Simulation summary

gaseous Hf(SH)4⁻, doublet, anion of: tetrakis(sulfanyl)hafnium by ωB97X-D3(BJ) => distance between the central Hf atom and a coordinating S atom 2.473 Å, smallest angle between two Hf–S bonds at the same Hf atom 109 deg, ∠(S–Hf–S)_max 111 deg